Simulation summary

gaseous PH2Br, name: bromophosphine by binary-encounter-Bethe (BEB) theory on G0W0 levels//ωB97X-D3(BJ) (remark: not checked against measurements) -> electron-impact total ionization cross section (TICS) at 100 eV 8.21 Å², electron-impact total ionization cross section (TICS) at 200 eV 6.05 Å², electron-impact total ionization cross section (TICS) at 500 eV 3.35 Å², electron-impact total ionization cross section (TICS) at 1000 eV 1.98 Å²
the reaction SiCl4* → SiCl3* + Cl* on Si-terminated Mo3Si(110) precovered with 5.9 Si per nm², 1.35 nm² cell by harmonic transition-state theory on RPBE//rev-vdW-DF2 (remark: the reactant is unbound in this method, so this means little) -> log10 of the forward rate constant in s⁻¹ at 200 °C -2.9, log10 of the forward rate constant in s⁻¹ at 300 °C -0.3, log10 of the forward rate constant in s⁻¹ at 400 °C 1.6
NaCl-type AlN with 8.33% Mg and 8.33% Sn substitution on the cation sublattice, zero stress, one Al40Mg4Sn4N48 special quasirandom structure (SQS) by PBEsol (remark: the same calculation in HSE06 missed its lab check) -> calculated bandgap (counting any defect levels) 3.19 eV
gas-phase ligand-exchange TS for PtCl2(CO)2 + SiF4 → PtClF(CO)2 + SiClF3, on the singlet potential energy surface by ωB97X-D3(BJ) -> Si···Cl separation in the nascent bond 2.17 Å, MBO of the forming Si–Cl bond 0.86
wurtzite GaN doped with 4.17% Fe on the cation sites, zero stress, one Ga46Fe2N48 special quasirandom structure (SQS) by PBEsol (remark: not checked against measurements) -> ε_11^S (static, ⊥ c) 10.51, low-frequency dielectric constant for E ∥ c, clamped cell 11.65
reaction Si3H8* → SiH3SiH2* + SiH3* on Ni-terminated δ-Ni2Si(100) (axes b < a < c) precovered with 2.9 CH2CHCH2 per nm², supercell area of 1.05 nm² by RPBE//rev-vdW-DF2 (remark: the layer rearranges into a higher form than its reference, and a lower one may exist) -> apparent activation energy relative to the gas-phase reactant 0.42 eV
surface decomposition of SiHBr3* to SiBr3* + H* on the Si termination of Mo5Si3(110) by harmonic transition-state theory on RPBE//rev-vdW-DF2 (remark: the saddle is mainly another motion than the bond's breaking; the reactant is unbound in this method, so this means little) -> log10 of the forward rate constant in s⁻¹ at 200 °C 10.8, log10 of the forward rate constant in s⁻¹ at 300 °C 11.1, log10 of the forward rate constant in s⁻¹ at 400 °C 11.3
bare monoclinic HfO2(001) substrate, ordered monolayer of the sulfonic acid C10H5F17O3S (R-SO3H → RSO3* + H*, R = 1H,1H,2H,2H-perfluorodecyl, H* on a surface anion), packing density 3.79 molecules/nm², 1 per supercell by rev-vdW-DF2 (remark: this kind of calculation missed its lab check; such tilts were far too large) -> chain tilt θ_t away from the perpendicular to the surface 21 deg
SiGe (F-43m) with 6.25% of the Si atoms replaced by O (1.5×10²¹ cm⁻³), ordered alloy, periodic array of neutral dopants, at the undoped r2SCAN lattice, site symmetry mm2, no spin-orbit coupling by HSE06 on r²SCAN geometries (remark: not checked against measurements; the host is distorted throughout the cell; another form is close in energy, and other methods may prefer it) -> position of the L conduction-band minimum relative to E_c before doping 0.426 eV
H3O⁺-promoted acid hydrolysis of the Si-Br bond of the halogen-etched Si model cluster Si(SiH3)3-Br in water, 1 M etchant, 2 more waters treated explicitly, associative channel by LC-ωPBE-D3(BJ)/SMD//B3LYP-D4 (remark: this method missed its lab check; no saddle was found, so a constrained structure stands in for it; probably too high, as the hydronium must stay beside the bond) -> Gibbs free energy of TS2 (Si–Br bond cleavage) relative to the separated reactants at 25 °C 79.2 kJ mol⁻¹
a-In-Ga-O (cation ratio In:Ga = 1:1), O atom (bonded to 2 In and 2 Ga; 2.85 Å from the defect) at an O vacancy (charge 0; the missing O was bonded to 3 In and 1 Ga; nearest metals Ga at 1.5 Å, In at 2.0 Å, In at 2.4 Å, In at 2.5 Å and Ga at 3.5 Å) by r²SCAN (remark: not checked against measurements; a learned potential made the glass; with the core hole its sign may differ) -> O 1s binding energy shift in the initial-state approximation, relative to the O mean in the pristine film -0.04 eV, O 1s BE shift (initial state only, same atom, defective minus pristine) -0.12 eV
an O vacancy with added N near the interface of amorphous HfO2 on amorphous InGa3Zn2O8, 5.8 Å into the amorphous HfO2 from interface 1 by HSE06 (remark: one site in one model; shallow levels aren't counted; the defect moves or rebonds away from this site; includes a wider rearrangement of the stack; a more oxidized form may be more stable) -> stable charge state q at E_F = E_V (amorphous InGa3Zn2O8) 5 e
interstitial O in amorphous In-Ga-Zn oxide (In:Ga:Zn = 2:1:1), at a site where it rests at charge 0 as a peroxide ion, with O bonded to Ga at 2.05 Å, In at 2.49 Å, In at 2.60 Å, and O bonded to In at 2.15 Å, In at 2.21 Å by HISS (remark: a learned potential made the glass; not checked against measurements, and a related check on crystals missed; a single hole may be bound too weakly; one site in one model; includes a lasting rearrangement of the glass; a lower form of another sort isn't counted) -> (0/1-) CTL below the CBM 0.20 eV, acceptor ionization energy (0/1-) 3.03 eV
reaction Al(hfac)(CH3)* → Al(hfac)* + CH3* on Rh(100), hfac: hexafluoroacetylacetonate by r²SCAN+rVV10//rev-vdW-DF2 (remark: the same calculation in rev-vdW-DF2 missed its lab check) -> activation barrier relative to the adsorbed reactant 0.65 eV
reaction SiHCl3* → SiCl3* + H* on Ru/Si-terminated CsCl-type RuSi(110) precovered with 12.3 O per nm², supercell area of 0.97 nm² by optB88-vdW//rev-vdW-DF2 (remark: the same calculation in rev-vdW-DF2 missed its lab check on clean surfaces' barriers; the surface itself rearranges; the layer rearranges into a lower form than its reference; the layer has a lower arrangement that the search missed; the barrier may be too high, as the path starts above the reactants' lowest state; counts from the reactant's rearranged layer; the top may be too high, as its layer is in a higher form than the reactant's; the search may have missed a lower arrangement of the layer; may include a further rebuilding of the surface) -> activation barrier relative to the adsorbed reactant 1.91 eV
HfSiO4 [I41/amd], interstitial Ag diffusion, path: the lowest for long-range travel along one line, charge 0 by PBEsol (remark: a rival form or path lies close; the supercell may bias an open shell's anisotropy; not checked against measurements) -> rate of change of the diffusion barrier with equibiaxial tensile strain in the (001) plane 14 meV/%, change in migration barrier per unit tensile strain, uniaxial stress along [100] 7 meV/%